DFT results

HSEsol predicts that Bi2Te2Se [C2/m] has a calculated E_g of 0.6 eV. Experimentally, Bi2Te2Se (R-3m) has a band gap of 0.3 eV.